compound, case, theory, remark, result
amorphous form of InGaZnO4, "Ga atom (bonded to 5 O; 3.78 Å from the defect) at an O vacancy holding two H (charge +2; as one H on metal and a hydroxyl; the missing O was bonded to 2 In and 1 Ga; nearest metals Ga at 1.8 Å, In at 2.1 Å, In at 3.0 Å, Ga at 3.7 Å and Ga at 3.7 Å)", HSE06 on r²SCAN geometries, such values missed their lab check; a learned potential made the glass, ⁷¹Ga C_Q 17.1 MHz
"In-Ga-Zn oxide (amorphous, 1:2:1 metal atomic ratio)", "Ga atom (bonded to 4 O at 1.80 to 1.88 Å), pristine structure from quench run 4", LAK on r²SCAN geometries, such values missed their lab check; a learned potential made the glass, ⁷¹Ga C_Q -22.0 MHz
"indium gallium oxide (amorphous, 1 In per 5 Ga)", "Ga atom (bonded to 4 O; 3.71 Å from the defect) at an O vacancy holding one H (charge -1; as H on metal; the missing O was bonded to 3 Ga; nearest metals Ga at 1.9 Å, Ga at 2.0 Å, Ga at 2.6 Å, Ga at 3.2 Å and Ga at 3.4 Å)", LAK on r²SCAN geometries, "such values missed their lab check; a learned potential made the glass; metals trap two of the electrons, and in HSE06 such forms are almost never as stable as charge +1", ⁷¹Ga C_Q -15.7 MHz
amorphous Ga2O3, "Ga atom (bonded to 6 O; 3.28 Å from the defect) at an O vacancy holding two H (charge 0; as two H on metals; the missing O was bonded to 3 Ga; nearest metals Ga at 1.8 Å, Ga at 1.8 Å, Ga at 2.5 Å, Ga at 3.1 Å and Ga at 3.5 Å)", LAK on r²SCAN geometries, such values missed their lab check; a learned potential made the glass, ⁷¹Ga C_Q 9.3 MHz
"In-Ga-Zn oxide (amorphous, 1:3:6 metal atomic ratio)", "Ga atom (bonded to 4 O at 1.79 to 1.89 Å), pristine structure from quench run 1", r2SCAN meta-GGA, such values missed their lab check; a learned potential made the glass, ⁷¹Ga C_Q 16.2 MHz; quadrupole asymmetry parameter η 0.79
"indium gallium oxide (amorphous, 1 In per 1 Ga)", "Ga atom (bonded to 4 O at 1.81 to 1.87 Å), pristine structure from quench run 4", r²SCAN with semicore states, such values missed their lab check; a learned potential made the glass, ⁷¹Ga C_Q -13.5 MHz
amorphous In-Ga-Zn oxide (In:Ga:Zn = 1:1:2), "Ga atom (bonded to 5 O; 3.01 Å from the defect) at interstitial H (charge -1; as H on metal; nearest metals Zn at 1.8 Å, In at 1.9 Å, Zn at 2.9 Å, Ga at 3.0 Å and Zn at 3.2 Å)", HSE06 on r²SCAN geometries, such values missed their lab check; a learned potential made the glass; usually not the lowest form at this charge, ⁷¹Ga C_Q 25.2 MHz
"In-Ga-Zn oxide (amorphous, 2:1:1 metal atomic ratio)", "Ga atom (bonded to 4 O at 1.83 to 1.88 Å), pristine structure from quench run 6", r2SCAN meta-GGA, such values missed their lab check; a learned potential made the glass, ⁷¹Ga C_Q 18.8 MHz; quadrupole asymmetry parameter η 0.57
"indium gallium oxide (amorphous, 1 In per 2 Ga)", "Ga atom (bonded to 5 O; 2.04 Å from the defect) at an O vacancy (charge 0; the missing O was bonded to 1 In and 2 Ga; nearest metals Ga at 1.4 Å, Ga at 2.0 Å, In at 2.1 Å, Ga at 3.4 Å and Ga at 3.4 Å)", r2SCAN meta-GGA, such values missed their lab check; a learned potential made the glass, ⁷¹Ga C_Q 25.2 MHz; quadrupole asymmetry parameter η 0.66
"In-Ga-Zn oxide (amorphous, 2:3:1 metal atomic ratio)", "Ga atom (bonded to 4 O; 3.86 Å from the defect) at an O vacancy holding one H (charge -1; as H on metal; the missing O was bonded to 2 In, 1 Ga and 1 Zn; nearest metals In at 1.5 Å, In at 1.8 Å, In at 2.6 Å, In at 2.8 Å and Ga at 3.4 Å)", r2SCAN meta-GGA, "such values missed their lab check; a learned potential made the glass; metals trap two of the electrons, and in HSE06 such forms are almost never as stable as charge +1", ⁷¹Ga C_Q -19.6 MHz; quadrupole asymmetry parameter η 0.20
"In-Ga-Zn oxide (amorphous, 4:2:3 metal atomic ratio)", "Ga atom (bonded to 5 O; 3.43 Å from the defect) at an O vacancy (charge 0; the missing O was bonded to 3 In and 1 Zn; nearest metals In at 1.9 Å, In at 2.2 Å, Zn at 2.3 Å, In at 2.3 Å and Zn at 3.2 Å)", r2SCAN meta-GGA, such values missed their lab check; a learned potential made the glass; it may ionize in a larger cell, ⁷¹Ga C_Q 11.8 MHz; quadrupole asymmetry parameter η 0.34
"In-Ga-Zn oxide (amorphous, 1:3:2 metal atomic ratio)", "Ga atom (bonded to 4 O; to 5 O without the defect; 2.03 Å from the defect) at an O vacancy (charge +2; the missing O was bonded to 1 In, 1 Ga and 1 Zn; nearest metals Zn at 1.7 Å, Ga at 2.0 Å, In at 2.3 Å, Ga at 2.6 Å and Ga at 2.8 Å)", LAK on r²SCAN geometries, such values missed their lab check; a learned potential made the glass, ⁷¹Ga C_Q 20.8 MHz